Q: What does MACE-MPA-0 (machine-learned potential) give for Al$_{3}$In in Pm$\bar{3}$m (-1.5% biaxial strain in the (111) plane)?
A: The average volume per atom is 18.6 Å^3/atom.